Computed values

crystal & symmetry & theory & result & observed \\
\hline
tetragonal K2SCl4 & I4/mmm & DFT (PBEsol) & Voigt–Reuss–Hill shear modulus 7.53 GPa; Hill Young's modulus E_H 18.95 GPa; elastic stiffness constant C11 26.84 GPa; elastic stiffness constant C12 6.38 GPa; elastic stiffness constant C13 6.97 GPa & - \\
rhombohedral Nb2CrMo3 & R-3m & SevenNet-0 (machine-learned potential) & Voigt–Reuss–Hill shear modulus 28.81 GPa; Hill Young's modulus E_H 81.92 GPa; maximum zone-centre phonon frequency ω_max of the modelled cell 267.8 cm^-1; mixing enthalpy with respect to Fd-3m NbCr2 and Fd-3m NbMo2 8.972 meV/atom; VRH Poisson's ratio 0.422; isotropic aggregate V_P 4.894 km s⁻¹ & - \\
rhombohedral rubidium hexafluoroiridate(V) & R-3m & DFT (PBEsol) & Voigt–Reuss–Hill shear modulus 6.36 GPa; Hill Young's modulus E_H 16.68 GPa; elastic stiffness constant C11 26.93 GPa; elastic stiffness constant C12 12.37 GPa; elastic stiffness constant C13 6.68 GPa; elastic stiffness constant C33 27.60 GPa & - \\
hexagonal RbCdP & P63/mmc & DFT (PBEsol) & Voigt–Reuss–Hill shear modulus 20.93 GPa; Hill Young's modulus E_H 51.71 GPa; elastic stiffness constant C11 92.88 GPa; elastic stiffness constant C12 34.51 GPa; elastic stiffness constant C13 9.98 GPa & - \\
cubic Sr4Ga6O12Te & I-43m & MACE-MPA-0 (machine-learned potential) & Voigt–Reuss–Hill shear modulus 19.15 GPa; Hill Young's modulus E_H 52.26 GPa; elastic stiffness constant C11 83.33 GPa; elastic stiffness constant C12 54.70 GPa; elastic stiffness constant C44 23.27 GPa; VRH Poisson's ratio 0.364 & - \\
hexagonal Li3Lu3ZnAg2 & P-6 & SevenNet-l3i5 (machine-learned potential) & Voigt–Reuss–Hill shear modulus 16.92 GPa; Hill Young's modulus E_H 45.99 GPa; maximum zone-centre phonon frequency ω_max of the modelled cell 418.4 cm^-1; mixing enthalpy with respect to P-62m LiLuZn and P-62m LiLuAg -13.35 meV/atom; VRH Poisson's ratio 0.359; isotropic aggregate V_P 3.222 km s⁻¹ & - \\
LiTlHfF6 & P312 & PET-OMat-S (machine-learned potential) & Voigt–Reuss–Hill shear modulus 9.53 GPa; Hill Young's modulus E_H 25.37 GPa; elastic stiffness constant C11 44.14 GPa; elastic stiffness constant C12 21.68 GPa; elastic stiffness constant C13 16.30 GPa; elastic stiffness constant C33 32.00 GPa & - \\
BaSrSi & F-43m & DFT (PBEsol) & Voigt–Reuss–Hill shear modulus 12.39 GPa; Hill Young's modulus E_H 32.02 GPa; elastic stiffness constant C11 53.10 GPa; elastic stiffness constant C12 11.93 GPa; elastic stiffness constant C44 8.71 GPa; VRH Poisson's ratio 0.292 & - \\
orthorhombic Ga4PAsSb2 & Pmm2 & vdW-DF3-opt2 & Voigt–Reuss–Hill shear modulus 32.80 GPa; Hill Young's modulus E_H 82.48 GPa; VRH Poisson's ratio 0.257; hardness (Vickers, empirical estimate) 4.953 GPa; isotropic aggregate V_P 4.416 km s⁻¹; S-wave velocity of the polycrystalline material 2.525 km s⁻¹ & - \\
rhombohedral Ga5P3Sb2 & R3m & DFT (PBEsol) & Voigt–Reuss–Hill shear modulus 38.07 GPa; Hill Young's modulus E_H 95.88 GPa; elastic stiffness constant C11 119.7 GPa; elastic stiffness constant C12 43.32 GPa; elastic stiffness constant C13 32.91 GPa; elastic stiffness constant C33 140.3 GPa & - \\
tetragonal Ba2ZrS2Te2 & I4/mmm & SevenNet-l3i5 (machine-learned potential) & Voigt–Reuss–Hill shear modulus 16.96 GPa; Hill Young's modulus E_H 44.85 GPa; elastic stiffness constant C11 88.99 GPa; elastic stiffness constant C12 35.13 GPa; elastic stiffness constant C13 20.20 GPa; elastic stiffness constant C33 60.53 GPa & - \\
cubic aluminium niobate & F-43m & DFT (PBEsol) & Voigt–Reuss–Hill shear modulus 20.51 GPa; Hill Young's modulus E_H 57.46 GPa; elastic stiffness constant C11 113.9 GPa; elastic stiffness constant C12 87.63 GPa; elastic stiffness constant C44 27.69 GPa & - \\
orthorhombic TiAuZnGa & Pmmm & PET-OMAD-S (machine-learned potential) & Voigt–Reuss–Hill shear modulus 46.67 GPa; Hill Young's modulus E_H 124.3 GPa; VRH Poisson's ratio 0.332; isotropic aggregate V_P 4.248 km s⁻¹; S-wave velocity of the polycrystalline material 2.132 km s⁻¹; Debye characteristic temperature from elastic data 286.4 K & - \\
BaMg3O4 & Pm-3m & vdW-DF2 & Voigt–Reuss–Hill shear modulus 63.72 GPa; Hill Young's modulus E_H 157.1 GPa; maximum zone-centre phonon frequency ω_max of the modelled cell 546.5 cm^-1; VRH Poisson's ratio 0.233; isotropic aggregate V_P 6.882 km s⁻¹; S-wave velocity of the polycrystalline material 4.063 km s⁻¹ & - \\
PdPt2Te6 & R-3 & PET-OMAD-S (machine-learned potential) & Voigt–Reuss–Hill shear modulus 30.60 GPa; Hill Young's modulus E_H 80.54 GPa; maximum zone-centre phonon frequency ω_max of the modelled cell 177.0 cm^-1; mixing enthalpy with respect to P-3m1 PdTe2 and P-3m1 PtTe2 3.105 meV/atom; VRH Poisson's ratio 0.316; isotropic aggregate V_P 3.426 km s⁻¹ & - \\
orthorhombic yttrium orthoaluminate & Pmc21 & PET-OMat-S (machine-learned potential) & Voigt–Reuss–Hill shear modulus 81.75 GPa; Hill Young's modulus E_H 207.0 GPa; VRH Poisson's ratio 0.266; isotropic aggregate V_P 7.284 km s⁻¹; S-wave velocity of the polycrystalline material 4.114 km s⁻¹; Debye characteristic temperature from elastic data 607.6 K & YAlO3 (perovskite structure, Pnma): longitudinal speed of sound 8.12 km/s (polycrystal), transverse speed of sound 4.57 km/s (polycrystal) \\